First-principles data

Formula & Symmetry & Theory & Result \\
\hline
Rh$_{2}$CuAl$_{3}$ & P4/mmm & r²SCAN & elastic constant (C11) 303 GPa; elastic constant (C12) 126 GPa; elastic constant (C13) 136 GPa; elastic constant (C33) 262 GPa; elastic constant (C44) 121 GPa; elastic constant (C66) 116 GPa \\
La3MgAlS7 & P63 & r²SCAN with spin–orbit coupling & r2SCAN gap with the coupling 2.73 eV \\